Calculated properties

crystal  space group  case  functional  result
Ga₃ZnTi₂  Cmmm  -1.5% uniaxial strain along [100], other dimensions held  HSE06  density of states within about 0.2 eV of the Fermi level 0.305 states/eV per atom
RuPt2AgCu4  R-3m  +1.5% biaxial strain in the (11-20) plane  r2SCAN  density of states within about 0.2 eV of the Fermi level 0.499 states/eV per atom; spin polarisation near the Fermi level -57.35 %; largest spin moment on one atom 1.764 μB